Crystal & System & Method & Remark & Result \\
\hline
OH neutral loss (TiF3(OH)⁻ → TiF3⁻, gas phase) & - & ωB97M-V//ωB97X-D3(BJ) & not checked against measurements & dissociation energy at 0 K 4.73 eV \\
clean (110)-oriented InP surface & reaction Be (adatom) + In (top layer) → Be (top layer) + In (adatom) (an adatom's exchange into the top layer), 1.47 nm² cell & r2SCAN+rVV10 & not checked against measurements & activation barrier 0.42 eV; reverse barrier 1.65 eV \\